[rigid-ion Morse (force field)] SrCaO2 (space group R-3m) (remark: without LO-TO splitting): top optical phonon = 509 cm-1
[HSE] Sc4GaAs5 (space group Imm2), on the lattice of In4GaAs5: computed smallest direct gap = 2.173 eV
[MACE-MPA-0 (machine-learned potential)] Cd2HgZn3Te6 (space group P3m1): volume = 33.2 Å³/atom
[GGA-PBEsol] LaFeCo2 (space group R-3m): volume = 16.9 Å³/atom